1. Cu3Au-type MnNi3 (111), 8.2 Å slab: RPBE (remark: doubtful: it includes the strain energy of another functional's geometry) surface formation energy 1.77 J/m2
2. LuAlO3 (LuAP) [No. 160], Ti on the Lu site (Ti_Lu), site fraction 1/7: PBE a-axis length 3.349 Å, unit cell dimension c 17.64 Å, avg. dopant–NN distance (6 neighbors) 2.096 Å, per-atom volume change ΔV/V0 -2.230 %